First-principles data

Task: estimate the rVV10 result for Hf3ZrSe5Te3 (Cm, no. 8).
Answer: cell length a 26.87 Å, unit-cell edge length b 3.877 Å, unit-cell edge length c 6.703 Å and angle β between the conventional lattice vectors a and c 103.7 degrees

Task: estimate the r²SCAN+D3(BJ) result for Pb_As (3-fold site) in As3Se2 (R-3m, no. 166) (1 of 21 replaced).
Answer: cell length a 3.793 Å, unit-cell edge length c 28.00 Å, ⟨dNN⟩ (dopant site, 3-fold coordination) 2.811 Å and ΔV_atom/V_atom 3.668 %

Q: What does DFT-r2SCAN give for S substituting for Se in chalcopyrite AgInSe2 (I-42d) (1 in 20)?
A: The cell length a is 6.138 Å, the unit-cell edge length c is 11.84 Å, the ⟨dNN⟩ (dopant site, 4-fold coordination) is 2.520 Å and the ΔV_atom/V_atom is -0.682 %.

Task: estimate the DFT-r2SCAN result for SnGe8Si3 (C2, no. 5).
Answer: cell length a 5.679 Å, unit-cell edge length b 17.03 Å and unit-cell edge length c 5.679 Å

Task: estimate the DFT-r2SCAN result for sodium scandium chromium selenide (Na2ScCrSe4) (P2/m, no. 10).
Answer: cell length a 6.634 Å, unit-cell edge length b 3.845 Å and unit-cell edge length c 7.211 Å

Q: What does DFT-HSE06 give for Ir substituting for Te in α-TeO2 (P41212) (1 in 8)?
A: The cell length a is 4.966 Å, the unit-cell edge length c is 7.118 Å, the ⟨dNN⟩ (dopant site, 4-fold coordination) is 1.979 Å and the ΔV_atom/V_atom is -4.805 %.

Q: What does DFT-r2SCAN give for Cd_Zr (12-fold site) in zirconium telluride (Zr5Te4) (I4/m, no. 87) (1 of 15 replaced)?
A: The cell length a is 10.89 Å, the unit-cell edge length c is 3.832 Å, the ⟨dNN⟩ (dopant site, 12-fold coordination) is 3.177 Å and the ΔV_atom/V_atom is -0.773 %.

Q: What does DFT-r2SCAN give for Ti_Zr in yttrium zirconium oxide (Y3ZrO) (R-3m, no. 166) (1 of 7 replaced)?
A: The cell length a is 6.874 Å, the unit-cell edge length c is 8.429 Å, the ⟨dNN⟩ (dopant site, 12-fold coordination) is 3.433 Å and the ΔV_atom/V_atom is 1.214 %.